At the HSE06 hybrid DFT level, substitutional Be on the Zr site (Be_Zr) in monoclinic ZrO₂ (charge -1, spin 1/2, about C1 symmetry, nucleus: Zr with 7 O at 2.05 to 2.21 Å, 2.2 Å from the atom with the most spin) (remark: this charge is never the stable one; the isotropic part lacks core polarization) shows a b(⁹¹Zr) (axial hf coupling, A∥ = a + 2b) of -0.83 MHz.